Relaxed structures from a DFT study of CH3O adsorbed on Ru(0001) precovered with 9.8 O per nm²

They can include metastable forms and reference structures, such as a clean host or a free molecule. Learned potentials proposed many of the starting structures, and made any amorphous part.

A slab (CH3O11Ru64), relaxed in rev-vdW-DF2 with the first 32 atoms held:
79
Lattice="10.8425 0 0 -5.4212 9.3898 0 0 0 22.5" pbc="T T F"
Ru 0 1.565 6
Ru 2.711 1.565 6
Ru 5.421 1.565 6
Ru 8.132 1.565 6
Ru -1.355 3.912 6
Ru 1.355 3.912 6
Ru 4.066 3.912 6
Ru 6.777 3.912 6
Ru -2.711 6.26 6
Ru 0 6.26 6
Ru 2.711 6.26 6
Ru 5.421 6.26 6
Ru -4.066 8.607 6
Ru -1.355 8.607 6
Ru 1.355 8.607 6
Ru 4.066 8.607 6
Ru 1.355 0.783 8.138
Ru 4.066 0.783 8.138
Ru 6.777 0.783 8.138
Ru 9.487 0.783 8.138
Ru 0 3.13 8.138
Ru 2.711 3.13 8.138
Ru 5.421 3.13 8.138
Ru 8.132 3.13 8.138
Ru -1.355 5.477 8.138
Ru 1.355 5.477 8.138
Ru 4.066 5.477 8.138
Ru 6.777 5.477 8.138
Ru -2.711 7.825 8.138
Ru 0 7.825 8.138
Ru 2.711 7.825 8.138
Ru 5.421 7.825 8.138
Ru -1.364 3.91 10.236
Ru 1.356 3.914 10.236
Ru -2.725 6.263 10.243
Ru 2.72 6.258 10.241
Ru -0.003 1.581 10.286
Ru 2.725 1.57 10.272
Ru 5.42 1.551 10.282
Ru 8.111 1.568 10.27
Ru 4.05 3.928 10.306
Ru 6.784 3.923 10.303
Ru 5.416 6.237 10.255
Ru -0.004 6.265 10.335
Ru -4.061 8.6 10.278
Ru -1.36 8.625 10.256
Ru 1.351 8.63 10.256
Ru 4.055 8.604 10.281
Ru 1.277 0.743 12.401
Ru 9.563 0.744 12.409
Ru 2.694 3.147 12.408
Ru 8.143 3.146 12.408
Ru -0.003 3.175 12.398
Ru 5.42 3.191 12.382
Ru 6.749 5.449 12.426
Ru -1.36 5.484 12.404
Ru 1.357 5.484 12.4
Ru 4.086 5.454 12.426
Ru -2.677 7.832 12.392
Ru -0.002 7.811 12.431
Ru 2.674 7.827 12.393
Ru 5.419 7.898 12.406
Ru 4.049 0.792 12.482
Ru 6.792 0.795 12.483
O 2.609 1.562 13.628
O 8.232 1.563 13.632
O -2.732 6.26 13.639
O 2.726 6.259 13.644
O 5.42 6.309 13.64
O 5.42 1.73 13.663
O -1.36 3.931 13.667
O 1.352 3.929 13.666
O -1.371 8.572 13.691
O 1.369 8.572 13.689
O 5.425 9.38 13.927
C 0.017 0.008 15.365
H 0.019 1.056 15.697
H -4.497 8.881 15.707
H 4.537 8.88 15.723

A slab (CH3O11Ru64), relaxed in rev-vdW-DF2 with the first 32 atoms held:
79
Lattice="10.8425 0 0 -5.4212 9.3898 0 0 0 22.5" pbc="T T F"
Ru 0 1.565 6
Ru 2.711 1.565 6
Ru 5.421 1.565 6
Ru 8.132 1.565 6
Ru -1.355 3.912 6
Ru 1.355 3.912 6
Ru 4.066 3.912 6
Ru 6.777 3.912 6
Ru -2.711 6.26 6
Ru 0 6.26 6
Ru 2.711 6.26 6
Ru 5.421 6.26 6
Ru -4.066 8.607 6
Ru -1.355 8.607 6
Ru 1.355 8.607 6
Ru 4.066 8.607 6
Ru 1.355 0.783 8.138
Ru 4.066 0.783 8.138
Ru 6.777 0.783 8.138
Ru 9.487 0.783 8.138
Ru 0 3.13 8.138
Ru 2.711 3.13 8.138
Ru 5.421 3.13 8.138
Ru 8.132 3.13 8.138
Ru -1.355 5.477 8.138
Ru 1.355 5.477 8.138
Ru 4.066 5.477 8.138
Ru 6.777 5.477 8.138
Ru -2.711 7.825 8.138
Ru 0 7.825 8.138
Ru 2.711 7.825 8.138
Ru 5.421 7.825 8.138
Ru -0.01 1.558 10.264
Ru 2.731 1.569 10.272
Ru 5.413 1.555 10.264
Ru 8.127 1.568 10.267
Ru -1.381 3.916 10.298
Ru 1.364 3.927 10.257
Ru 4.05 3.922 10.33
Ru 6.781 3.925 10.264
Ru 2.702 6.245 10.257
Ru 5.428 6.241 10.272
Ru -2.729 6.252 10.261
Ru 0.014 6.252 10.257
Ru -4.064 8.606 10.263
Ru -1.358 8.628 10.261
Ru 1.34 8.628 10.298
Ru 4.067 8.62 10.264
Ru -0.016 3.155 12.346
Ru 2.681 7.826 12.346
Ru 1.288 0.742 12.387
Ru 6.807 0.733 12.437
Ru 9.549 0.746 12.398
Ru 2.699 3.142 12.431
Ru 5.413 3.135 12.441
Ru 8.19 3.128 12.437
Ru -1.367 5.456 12.417
Ru 4.05 5.481 12.431
Ru -2.71 7.825 12.415
Ru 0.013 7.846 12.417
Ru 5.423 7.903 12.387
Ru 4.079 0.783 12.465
Ru 1.373 5.468 12.472
Ru 6.782 5.466 12.465
O 8.232 1.507 13.643
O 2.635 1.552 13.617
O -0.005 6.263 13.637
O 5.395 6.332 13.616
O 5.453 1.562 13.668
O 1.281 3.842 13.674
O 6.795 3.887 13.668
O -2.707 6.267 13.662
O 2.735 6.359 13.674
O -1.359 8.601 13.662
O -5.418 9.387 13.909
C -5.42 9.387 15.346
H -0.041 1.039 15.694
H 4.542 8.827 15.691
H -4.496 8.902 15.691

A slab (CH3O11Ru64), relaxed in rev-vdW-DF2 with the first 32 atoms held:
79
Lattice="10.8425 0 0 -5.4212 9.3898 0 0 0 22.5" pbc="T T F"
Ru 0 1.565 6
Ru 2.711 1.565 6
Ru 5.421 1.565 6
Ru 8.132 1.565 6
Ru -1.355 3.912 6
Ru 1.355 3.912 6
Ru 4.066 3.912 6
Ru 6.777 3.912 6
Ru -2.711 6.26 6
Ru 0 6.26 6
Ru 2.711 6.26 6
Ru 5.421 6.26 6
Ru -4.066 8.607 6
Ru -1.355 8.607 6
Ru 1.355 8.607 6
Ru 4.066 8.607 6
Ru 1.355 0.783 8.138
Ru 4.066 0.783 8.138
Ru 6.777 0.783 8.138
Ru 9.487 0.783 8.138
Ru 0 3.13 8.138
Ru 2.711 3.13 8.138
Ru 5.421 3.13 8.138
Ru 8.132 3.13 8.138
Ru -1.355 5.477 8.138
Ru 1.355 5.477 8.138
Ru 4.066 5.477 8.138
Ru 6.777 5.477 8.138
Ru -2.711 7.825 8.138
Ru 0 7.825 8.138
Ru 2.711 7.825 8.138
Ru 5.421 7.825 8.138
Ru -1.348 3.917 10.233
Ru -2.71 6.251 10.248
Ru -1.348 8.611 10.248
Ru 1.355 8.599 10.233
Ru 0.002 1.592 10.263
Ru 2.715 1.594 10.272
Ru 5.416 1.557 10.297
Ru 8.115 1.575 10.278
Ru 1.36 3.895 10.263
Ru 4.037 3.929 10.279
Ru 6.781 3.921 10.297
Ru 5.398 6.242 10.272
Ru -0.018 6.27 10.345
Ru 2.728 6.265 10.263
Ru -4.053 8.6 10.288
Ru 4.043 8.593 10.263
Ru 9.545 0.749 12.306
Ru 1.268 0.746 12.401
Ru 4.033 0.766 12.412
Ru 6.792 0.876 12.437
Ru -0.031 3.139 12.393
Ru 5.515 3.076 12.442
Ru 8.058 3.07 12.437
Ru -1.369 5.465 12.422
Ru 1.328 5.493 12.412
Ru 6.775 5.514 12.412
Ru -2.676 7.805 12.4
Ru 0.004 7.843 12.422
Ru 2.688 7.847 12.393
Ru 5.409 7.919 12.401
Ru 2.705 3.119 12.482
Ru 4.072 5.488 12.482
O 2.631 1.489 13.637
O -1.403 3.852 13.649
O 5.447 6.366 13.637
O 1.384 8.679 13.649
O 1.287 3.92 13.665
O 4.162 3.857 13.662
O -2.71 6.257 13.673
O 2.67 6.315 13.665
O -1.352 8.608 13.673
O 6.79 2.34 13.836
O 10.79 0.031 13.911
C -5.338 9.345 15.343
H -4.415 8.797 15.581
H 0.131 0.98 15.736
H 4.629 8.814 15.741

A slab (CH3O11Ru64), relaxed in rev-vdW-DF2 with the first 32 atoms held:
79
Lattice="10.8425 0 0 -5.4212 9.3898 0 0 0 22.5" pbc="T T F"
Ru 0 1.565 6
Ru 2.711 1.565 6
Ru 5.421 1.565 6
Ru 8.132 1.565 6
Ru -1.355 3.912 6
Ru 1.355 3.912 6
Ru 4.066 3.912 6
Ru 6.777 3.912 6
Ru -2.711 6.26 6
Ru 0 6.26 6
Ru 2.711 6.26 6
Ru 5.421 6.26 6
Ru -4.066 8.607 6
Ru -1.355 8.607 6
Ru 1.355 8.607 6
Ru 4.066 8.607 6
Ru 1.355 0.783 8.138
Ru 4.066 0.783 8.138
Ru 6.777 0.783 8.138
Ru 9.487 0.783 8.138
Ru 0 3.13 8.138
Ru 2.711 3.13 8.138
Ru 5.421 3.13 8.138
Ru 8.132 3.13 8.138
Ru -1.355 5.477 8.138
Ru 1.355 5.477 8.138
Ru 4.066 5.477 8.138
Ru 6.777 5.477 8.138
Ru -2.711 7.825 8.138
Ru 0 7.825 8.138
Ru 2.711 7.825 8.138
Ru 5.421 7.825 8.138
Ru 2.708 1.569 10.242
Ru 1.358 3.921 10.24
Ru -4.071 8.607 10.242
Ru 4.061 8.601 10.24
Ru 0 1.565 10.337
Ru 5.423 1.553 10.265
Ru 8.109 1.561 10.264
Ru -1.364 3.934 10.264
Ru 4.052 3.901 10.263
Ru 6.785 3.908 10.284
Ru -2.7 6.264 10.265
Ru -0.012 6.254 10.262
Ru 2.696 6.269 10.311
Ru 5.424 6.278 10.263
Ru -1.361 8.61 10.333
Ru 1.354 8.621 10.262
Ru 4.102 5.457 12.32
Ru 1.35 0.786 12.393
Ru 4.06 0.789 12.419
Ru 9.504 0.782 12.433
Ru 0.009 3.116 12.432
Ru 8.152 3.118 12.398
Ru 2.677 3.159 12.393
Ru 5.408 3.217 12.41
Ru 6.694 5.445 12.41
Ru 1.394 5.477 12.431
Ru -2.719 7.826 12.419
Ru -0.008 7.83 12.419
Ru 2.73 7.792 12.431
Ru 5.378 7.84 12.393
Ru 6.748 0.802 12.482
Ru -1.386 5.492 12.482
O 2.7 1.579 13.641
O -4.083 8.609 13.64
O 8.152 1.598 13.666
O 5.373 1.667 13.653
O -1.374 3.878 13.666
O 1.401 3.929 13.693
O -2.823 6.25 13.653
O 0.024 6.293 13.662
O 1.338 8.57 13.661
O 4.075 8.559 13.694
O 5.359 4.731 13.911
C 5.471 4.664 15.345
H 6.401 4.137 15.602
H 4.599 4.119 15.732
H 5.492 5.692 15.734
